Heusler Co2MnSn
functional: optB86b-vdW
spin moment of Co: 0.99 μB
spin moment of Mn: 3.13 μB
measured: ordered moment 0.75 μB (L2_1, for Co), ordered moment 3.6 μB (L2_1, for Mn)

garnet-type Co3Al2Si3O12
functional: vdW-DF-cx
spin moment of Co: 2.54 μB